DFT-r2SCAN run on trigonal iron cobalt silicide (Fe2Co3Si) (P-3m1), (01-12) slab, slab: large finished: H2O adsorption energy (r2SCAN) = -0.56 eV, NH3 adsorption energy (r2SCAN) = -0.91 eV, r2SCAN adsorption energy difference (H2O minus NH3) = 0.353 eV